First-principles data

Q: What does r2SCAN give for Tl2TaCl2Br4 (space group C2/m, no. 12)?
A: The ρ_calc is 5.985 g/cm^3, the avg. NN distance rNN is 2.686 Å, the cell length a is 12.09 Å, the b-axis lattice constant is 7.517 Å, the lattice parameter c is 7.641 Å and the lattice angle β of the conventional cell is 128.5 deg.

Task: estimate the HSE06 result for Pb2Zn2SeTe3 (space group P-4m2, no. 115).
Answer: ρ_calc 5.973 g/cm^3, avg. NN distance rNN 2.789 Å, cell length a 4.434 Å, lattice parameter c 14.24 Å and average nearest-neighbor distance at the 4-coordinate Pb site 3.108 Å

Task: estimate the PBEsol result for MgCeNi2P2 (space group P-3m1).
Answer: ρ_calc 6.293 g/cm^3, avg. NN distance rNN 2.433 Å, cell length a 3.900 Å, lattice parameter c 6.887 Å and average nearest-neighbor distance at the 14-coordinate Ce site 3.034 Å

Task: estimate the PBEsol result for Pu4BiPb3 (space group Pm-3m) (remark: not the ground state).
Answer: ρ_calc 12.00 g/cm^3, avg. NN distance rNN 3.150 Å, cell length a 6.299 Å and average nearest-neighbor distance at the 6-coordinate Pb site 3.150 Å

Task: estimate the PBEsol result for MnIr2Sn (space group Fm-3m, no. 225) (remark: doubtful).
Answer: ρ_calc 15.17 g/cm^3

Q: What does PBEsol give for In4AlP2Sb3 (space group C2, no. 5)?
A: The ρ_calc is 6.515 g/cm^3, the avg. NN distance rNN is 2.780 Å, the cell length a is 3.098 Å, the b-axis lattice constant is 39.07 Å, the lattice parameter c is 4.143 Å and the lattice angle β of the conventional cell is 111.8 deg.

Task: estimate the r2SCAN+rVV10 result for SbBTe (space group R-3m, no. 166).
Answer: ρ_calc 6.791 g/cm^3, avg. NN distance rNN 2.591 Å, cell length a 3.164 Å, lattice parameter c 44.03 Å and average nearest-neighbor distance at the 3-coordinate Te site 3.164 Å

Task: estimate the PBEsol result for tausonite (SrTiO3).
Answer: ρ_calc 5.152 g/cm^3, avg. NN distance rNN 2.109 Å, cell length a 3.896 Å and minimum pair distance r_min around Ti sites 1.948 Å
Measurements on it find a density of 5.11 g/cm³ (theoretical full density) and a = 3.905 Å.

Q: What does r2SCAN give for Mg2Cu (space group Fm-3m)?
A: The ρ_calc is 3.081 g/cm^3, the avg. NN distance rNN is 2.698 Å, the cell length a is 6.230 Å and the average nearest-neighbor distance at the 8-coordinate Cu site is 2.698 Å.

Q: What does PBEsol give for Pb4STe3 (space group R3m, no. 160)?
A: The ρ_calc is 7.977 g/cm^3, the avg. NN distance rNN is 2.972 Å, the cell length a is 8.978 Å, the lattice parameter c is 11.13 Å and the mean first-shell distance ⟨R⟩ for the Pb site is 3.051 Å.

Task: estimate the PBEsol result for AlSH (space group P-6m2, no. 187).
Answer: ρ_calc 3.039 g/cm^3, avg. NN distance rNN 2.134 Å, cell length a 3.315 Å, lattice parameter c 3.448 Å and average nearest-neighbor distance at the 3-coordinate Al site 1.914 Å

Q: What does r2SCAN give for Ir2Sb3N (space group P2_1, no. 4)?
A: The ρ_calc is 10.12 g/cm^3, the avg. NN distance rNN is 2.315 Å, the cell length a is 5.930 Å, the b-axis lattice constant is 5.577 Å, the lattice parameter c is 7.965 Å and the lattice angle β of the conventional cell is 107.9 deg.

Q: What does r2SCAN give for Mn2AlGa (space group P4/mmm, no. 123)?
A: The ρ_calc is 6.390 g/cm^3, the avg. NN distance rNN is 2.658 Å, the cell length a is 3.800 Å, the lattice parameter c is 3.718 Å and the average nearest-neighbor distance at the 12-coordinate Ga site is 2.668 Å.

Task: estimate the r2SCAN result for Mg2HfPb (space group P4/mmm, no. 123).
Answer: ρ_calc 8.312 g/cm^3, avg. NN distance rNN 3.106 Å, cell length a 4.392 Å, lattice parameter c 4.498 Å and average nearest-neighbor distance at the 12-coordinate Pb site 3.131 Å

Task: estimate the HSE06 result for Cd2SeS (space group Pmc2_1, no. 26).
Answer: ρ_calc 5.117 g/cm^3, avg. NN distance rNN 2.580 Å, cell length a 4.258 Å, b-axis lattice constant 7.380 Å, lattice parameter c 6.935 Å and average nearest-neighbor distance at the 4-coordinate Cd site 2.607 Å

Task: estimate the r2SCAN result for TiTa4Mo (space group F-43m, no. 216).
Answer: ρ_calc 13.15 g/cm^3, avg. NN distance rNN 2.838 Å, cell length a 7.597 Å and average nearest-neighbor distance at the 6-coordinate Ta site 2.686 Å